DFT results

| crystal | space group | system | theory | remark | result |
|---|---|---|---|---|---|
| AlZnCuY | #160 | - | PET-MAD-S 1.6 (machine-learned potential) | - | heat of formation -0.41 eV per atom |
| Hf6N2O | P-31m | - | DFT (PBEsol) | - | heat of formation -1.49 eV per atom |
| InRbCsBr5 | #47 | - | DFT (PBEsol) | - | cell volume per atom 38.9 Å3/atom |
| RbCsHCl | #160 | under biaxial strain of +0.8% in the (0001) plane | DFT-LDA | without LO-TO splitting | highest-frequency Γ mode without LO–TO splitting 580 cm⁻¹ |